Computed values

compound	case	theory	remark	log10 of the ratio of the uptake rate on Ru(0001) to that on SiO$_2$ at 350 °C
bare Ru(0001) vs. a-SiO$_2$ (4.1 OH/nm²)	initial uptake of bis(cyclopentadienyl)dihydridomolybdenum with no inhibitor, p$_{precursor}$ = 10 Pa	transition-state theory on rev-vdW-DF2//r2SCAN+rVV10 (no better than guessing on published processes)	this method missed its lab check on sticking probabilities; first steps on ideal surfaces, not a film's selectivity; one patch of a glass that a learned potential made; the slab has a lower form; this approach missed its lab check on selectivity; uptake on Ru(0001) may be too high; uptake on SiO2 may be too high	6.5